Simulation summary

InCsSiS4 [C2, #5] | r²SCAN+rVV10 | calculated minimum direct band gap: 3.46 eV